First-principles data

Crystal & Symmetry & Functional & Result \\
\hline
F6 Ge1 Pt1 & C2/m, No. 12 & r²SCAN+rVV10 & formation energy per atom -2.02 eV atom⁻¹ \\
rubidium hexachlorotechnetate(IV) & Fm$\bar{3}$m, No. 225 & r²SCAN+rVV10 & density of states effective mass for electrons 3.3 m₀; electron effective density of states (Nc) at 300 K 1.5e+20 per cm³; splitting between the lowest CB and the next like-spin CB 0.11 eV; effective hole mass 2.5 m₀; hole DOS effective mass 3.6 m₀; VB effective density of states at 300 K 1.7e+20 per cm³ \\
Co1 Pd6 Pt1 & C2/m, No. 12 & r2SCAN & Fermi-level density of states 1.11 per eV per atom \\
Ag1 Br8 Ce1 Na2 & P$\bar{1}$, No. 2 & r²SCAN+rVV10 & effective electron mass at 19° to the c direction 14 m₀; electron effective mass along a direction 22° from [100] 18 m₀ \\
Ag1 Cu2 Nb1 Se4 & P$\bar{4}$2m, No. 111 & r²SCAN with spin–orbit coupling & spin splitting of the valence band 0.00 meV; conduction-band spin splitting 0.00 meV; spin-splitting strength α in the conduction band 0.08 eV Å \\
C3 Ga3 Ta2 Zr4 & C2/c, No. 15 & r2SCAN & Fermi-level density of states 0.30 per eV per atom \\
Mg8RhPd2 & Immm & r2SCAN & Drude plasma frequency 5.36 eV; root mean square (RMS) electron velocity on the Fermi surface 7.20 ×10⁵ m/s; ρ$_{0}$ × λ 13.0 ×10⁻¹⁶ Ω m²; ω$_{p}$,min 4.36 eV; maximum plasma frequency 5.87 eV; best-axis ρλ 11.2 ×10⁻¹⁶ Ω m² \\
La1 S4 Sc1 Y2 & P2/m, No. 10 & r2SCAN & luminous transmittance of a 10 nm thick film 76 %; width of the hyperbolic frequency range 0.00 eV; average interband contribution to Im(ε) in the 800–2500 nm range 4.3 \\
AgBiS2 & I41/amd & r2SCAN & zz component of the S electric-field-gradient tensor in its principal axis system 5.59 ×10²¹ V/m²; asymmetry parameter of the electric field gradient at S 0.66; magnitude of C$_{Q}$(S) 9.39 MHz; highest-frequency S NQR line 5.02 MHz \\
In1 O3 Si1 & P$\bar{3}$1m, No. 162 & HSE06 & calculated E$_{gap}$ 4.35 eV \\
S3 Zr2 & R$\bar{3}$, No. 148 & r2SCAN & width of the hyperbolic frequency range 0.00 eV; average interband contribution to Im(ε) in the 800–2500 nm range 18 \\
Co1 K2 S2 & Ibam, No. 72 & r2SCAN & magnetic ordering temperature in the mean-field approximation 430 K; θ$_{CW}$ -419 K; magnon bandwidth 82 meV; spin-wave velocity along the fastest direction 38 km/s; magnon velocity (minimum) 1.8 km/s \\